DFT results

- cubic W (tungsten) (space group Im-3m, no. 229), F atom adsorption on the (110) surface, F adsorbed in the middle of the terrace on unreconstructed vicinal (5 4 -1), binding to 2 terrace W, 11.6 Å wide terraces, one F every 8.2 Å along the [1-11] step direction: RPBE on rescaled PBEsol geometries (remark: not checked against measurements) ΔE vs. lowest-energy terrace site 0.13 eV
- cubic Cu (copper) (space group Fm-3m, no. 225), P atom adsorption on the (111) surface, surface: vicinal (332) (unreconstructed), step: B (close-packed, triangular microfacet), terrace width: 11.7 Å, coverage: 1 P/7.6 Å of step, site: mid-terrace hcp hollow, coordination: 3 Cu_terrace: RPBE on rescaled PBEsol geometries (remark: not checked against measurements) ΔE vs. lowest-energy terrace site 0.03 eV